## (2×1) Si(001) with H termination everywhere else, band of the umbrella of CH3 bonded to Ge (one mode per cell) at the reacting site after the step SiH3CH3(g) → SiH3* + CH3* (at the two atoms of one dimer (bare Ge and bare Ge)), in-plane cell area of 2.4 nm²
r2SCAN+rVV10 results
remark: not checked against measurements; this method's intensities are noisy on Si and Ge, and weak ones by twofold or more; the product may have lower forms
integrated IR absorption intensity per cell, polarised along the surface normal: 1.8 km/mol